Simulation summary

Ba2Ti3Sb4 in Ibam, no. 72 (double counting: fixed, bands: r2scan, kelvin: 600) was studied in r2SCAN+DMFT at 600 K with a fixed double counting, paramagnetic, where its DMFT gap in the paramagnetic phase equals 0.0 eV, its max. long-lived local moment m_z (DMFT, PM phase) equals 0.70 Bohr magnetons and its largest instantaneous local magnetic moment along one axis from DMFT equals 1.65 Bohr magnetons.